Calculated properties

At the ωB97M-V/C-PCM//B3LYP-D4 level, the aqueous oxidation of the Si-Si bond of Si(SiH3)2(OH)-SiH3 (a cluster model of silicon) by H2O2 with F⁻ (3 further explicit waters, etchant at 1 mol/L, its parts already together, an alternative to the lowest path found, multistep oxidation) (remark: this method missed its lab check) shows a Gibbs free energy barrier at 25 °C (largest rise from the reactants or any preceding minimum) of 73.4 kJ/mol.